Simulation summary

Crystal & Space group & Functional & Heat of formation [eV per atom] \\
\hline
KNaSe & F-43m & SCAN & -1.20 \\